Simulation summary

Within rev-vdW-DF2, the cyclo[C(CH2CH3)(O)CHCHCHCH] surface species on cobalt (0001) is found to have a shortest bond from adsorbate C to surface Co of 2.03 Å, a shortest bond from adsorbate O to surface Co of 2.01 Å, a longest C-C bond length within the adsorbate of 1.55 Å and a C-O bond length within the adsorbate of 1.46 Å.